Computed values

Task: estimate the r2SCAN+rVV10 result for Zr on Ga's site in zinc-blende GaSb in F-43m (remark: the spin is unsure).
Answer: N_unpaired (q = +1) 0.0, N_unpaired (q = 0) 1 and on-site magnetic moment of Zr in the 0 charge state, integrated over the PAW sphere 0.45 μB